formula; space group; system; method; remark; result
cubic rubidium lead iodide; Pm-3m; -; PBE; -; average electron effective mass 0.18 m₀
WMoN2 (tungsten molybdenum nitride); P-3m1; -; SevenNet-l3i5 (machine-learned potential); -; elastic constant C44 108.8 GPa
LaAlSe3; I-4m2; -; PET-OMat-S+D3(BJ) (machine-learned potential); without LO-TO splitting; highest Γ-point phonon frequency 363 cm⁻¹
ScTaO4; P-4m2; -; LAK; -; calculated band gap E_g 3.24 eV
Hg6S2Se3Te; P3m1; -; PBE0+D3(BJ); -; calculated band gap E_g 0.00 eV
BiSbSe3; R3m; -; LDA; -; elastic constant C44 40.23 GPa
zinc-blende InSb; F-43m; +0.5% uniaxial strain along [001]; CHGNet 0.3.0 (machine-learned potential); -; "ΔE vs. the undeformed cell -0.003 meV per atom; longitudinal stress in uniaxial tension (+) or compression (−) -0.006 GPa"
Pd3Ni3Mn2N2; P4mm; -; MACE-MPA-0 (machine-learned potential); -; B_0 159 GPa